First-principles data

At the PBEsol level, Hf2TaMo3 in P4mm shows a density of 13.18 g/cm^3, an avg. NN distance r<sub>NN</sub> of 2.746 Å, a lattice parameter a of 3.221 Å, a length of lattice vector c of 10.03 Å and a mean distance d<sub>avg</sub> of the 14 nearest atoms from the Hf site of 3.038 Å. At the GAM level, the sodium strontium indium bromide NaSr<sub>2</sub>InBr<sub>6</sub> in No. 146 (remark: doubtful: it includes the strain energy of another functional's geometry) shows a formation enthalpy of -1.70 eV/atom. According to r2SCAN, Ag<sub>4</sub>C<sub>2</sub>S<sub>5</sub>O in No. 1 (remark: doubtful: the cell and its end members may not have kept one structure) has an alloy formation enthalpy from the P21/m parent compounds Ag<sub>2</sub>CO<sub>3</sub> and Ag<sub>2</sub>CS<sub>3</sub> of -6.017 meV atom⁻¹. According to EAM (force field), intermetallic Ta<sub>5</sub>Mo in No. 65 has an isotropic shear modulus μ (Hill approximation) of 73.37 GPa, a Young's modulus (Voigt–Reuss–Hill average) of 196.1 GPa, a maximum zone-centre phonon frequency ω<sub>max</sub> of the modelled cell of 194.5 1/cm, a VRH Poisson's ratio of 0.337, a polycrystalline longitudinal sound velocity of 4.345 km/s and a polycrystalline shear wave velocity of 2.157 km/s. At the BEEF-vdW level, BaSr<sub>3</sub>SbBr<sub>5</sub> in No. 44 (ε<sub>biax</sub> = -2.4% in the (010) plane, all other strains zero) shows a calculated VBM–CBM gap of 1.41 eV. According to r2SCAN, the strontium calcium bromide SrCaBr<sub>2</sub> in No. 166 has a density of 2.938 g/cm^3, an avg. NN distance r<sub>NN</sub> of 3.082 Å, a lattice parameter a of 4.381 Å, a length of lattice vector c of 29.33 Å and a mean distance d<sub>avg</sub> of the 4 nearest atoms from the Br site of 3.082 Å. According to revPBE0+SOC, the cadmium zinc selenide Cd<sub>4</sub>Zn<sub>3</sub>Se<sub>7</sub> in No. 160 (at the lattice parameters of Cd<sub>4</sub>Zn<sub>3</sub>S<sub>7</sub>) has a calculated minimum vertical band gap of 2.534 eV. At the PBEsol level, the hafnium titanium niobium nitride HfTi<sub>2</sub>NbN<sub>4</sub> in No. 25 shows a lowest q = 0 optical phonon frequency ν<sub>opt</sub> (minus sign if imaginary) of 175.4 1/cm, an EPC constant λ of 0.465 and an electron mean free path at 300 K of 4.844 nm.